InP (F-43m), C on In's site at the In core of the 30° Shockley partial, Burgers vector 1/6⟨112⟩, line along ⟨110⟩, glide plane (111), core structure: glide set, with its core atoms paired along the line, one defect per 16.7 Å of line | r2SCAN | nearest-neighbour distance of C in the bulk, charge state +1 1.99 Å | Löwdin partial charge of C in the bulk for the +1 charge state -0.42 e
quartz (SiO₂) (#154), Na-Sn pair (Naᵢ–Sn_Si), charge 0, spin 1/2, about C1 symmetry, nucleus: O with 1 Si at 1.59 Å, 1 Sn at 2.03 Å and 1 Na at 2.34 Å, 2.03 Å from the atom with the most spin | r2SCAN on HSE06 geometries | e²qQ/h for ¹⁷O -4.34 MHz | atomic spin population (Voronoi partitioning) 0.020 electrons
zirconium interstitial in amorphous Cu₅₀Zr₅₀, relaxation started from the biggest holes in the network, averaged over sites | RPBE on r2SCAN geometries (remark: not checked against measurements; a learned potential made the glass) | solution energy with respect to elemental bulk Zr 0.65 eV | solution energy at the saddle point of the lowest-barrier hop, relative to bulk Zr 1.79 eV
α-AlF3(01-12) at its sixfold site, reaction Al* + 3 F* + 2 CH3CN(g) → Al vacancy + AlF3(CH3CN)2(g) at a top Al atom (originally bonded to 6 F), 1.92 nm² cell | HSE06-D3(BJ)//r2SCAN+rVV10 (remark: not checked against measurements) | overall reaction energy per atom removed 3.46 eV
rearranged form of bare monoclinic HfO2(001), then modified (added HCl: 0.9 per nm²), recoil ejection of HfCl from the surface, kick along the outward normal to the group HfCl as a whole with ligands that it shared with its neighbours, which has 5 Hf-O and 1 Cl-Hf bonds to the surface and whose Hf lies 1.97 Å below the highest atom, 1.06 nm² cell at 0 K | r2SCAN | average Bader charge on the bonded O neighbours prior to recoil -1.28 e
gaseous ScCp2(SiH3), name: bis(cyclopentadienyl)(silyl)scandium | binary-encounter-Bethe (BEB) theory on G0W0 levels//ωB97X-D3(BJ) (remark: not checked against measurements) | σ_ion (total, electron impact, 8 eV) 0.0803 Å² | σ_ion (total, electron impact, 10 eV) 1.23 Å² | σ_ion (total, electron impact, 12 eV) 3.39 Å² | σ_ion (total, electron impact, 15 eV) 7.47 Å² | σ_ion (total, electron impact, 20 eV) 14.8 Å² | σ_ion (total, electron impact, 30 eV) 24.7 Å²
amorphous ternary oxide containing gallium and zinc in a mole ratio of 1 to 5, Ga atom (bonded to 4 O; 2.98 Å from the defect) (the lower in coupling of 2 such) at interstitial H (charge -1; as H on metal; nearest metals Zn at 1.6 Å, Zn at 1.7 Å, Zn at 2.7 Å, Zn at 2.9 Å and Zn at 3.0 Å) | r2SCAN (remark: such values missed their lab check; a learned potential made the glass; usually not the lowest form at this charge; includes a lasting rearrangement of the glass) | ⁷¹Ga C_Q 6.6 MHz | EFG asymmetry parameter η 0.54
Mo₂C (#60), Pt diffusion by exchange with a vacancy, substituting for Mo, with an Mo vacancy partner, cell setting a < c < b | r2SCAN (remark: this method missed its lab check) | diffusion activation energy at constant vacancy concentration 2.27 eV
diamond (C), Sc at a substitutional site (Sc_C), charge 0, spin 1/2, about Cs symmetry, nucleus: C with 4 C at 1.52 to 1.55 Å, 2.23 Å from the atom with the most spin, mean of 2 alike | PBEsol on HSE06 geometries | A_iso(¹³C) 25.9 MHz | ¹³C anisotropic hyperfine parameter b (A∥ = a + 2b) 3.51 MHz | atomic spin population (Voronoi partitioning) 0.029 electrons
Σ81 (778)[1-10] symmetric tilt grain boundary in bcc Ta | PBEsol + Landauer transport (remark: the same calculation in r2SCAN missed its lab check; a lower structure may exist; may depend on the cell's size) | Sharvin-corrected specific resistance 1.06 fΩ m² | average electron reflection coefficient 65.0 % | Landauer conductance per unit cross-sectional area 0.6163 ×10¹⁵ S/m²
Cl⁻ + TiCl₃(CO)⁺ ion-pair channel of gas-phase TiCl₄(CO) under electron impact | CCSD(T)//ωB97X-D3(BJ) (remark: not checked against measurements; some of this molecule's thresholds have a large triples correction) | thermochemical onset at 0 K 7.84 eV
a-In–Ga–Zn–O with cation ratio In:Ga:Zn = 1:4:1, In atom (bonded to 6 O; 2.77 Å from the defect) at an O vacancy with one H 2.6 Å away (charge -1; as H on metal; the missing O was bonded to 1 In and 2 Ga; the metals nearest to the vacant site are Ga at 1.4 Å, In at 1.9 Å, Ga at 2.1 Å, Zn at 3.1 Å and Ga at 3.4 Å) | r2SCAN (remark: such values missed their lab check, which had only other elements; a learned potential made the glass; metals trap two of the electrons, and in HSE06 such forms are almost never as stable as charge +1) | C_Q (e²qQ/h) of ¹¹⁵In 169 MHz | EFG asymmetry parameter η 0.41